According to r2SCAN, CuNbO3 (Cc) has a ρ_calc of 6.152 g cm⁻³, a mean distance to the closest neighbouring atom of 1.938 Å, a unit cell dimension a of 8.885 Å, a lattice constant b of 5.240 Å, a c lattice constant of 5.544 Å and an angle β between the conventional lattice vectors a and c of 121.2 °.
According to PW91, PtCo2Al6 (P4/mmm) (at 8 GPa) has a calculated band gap of 0.00 eV.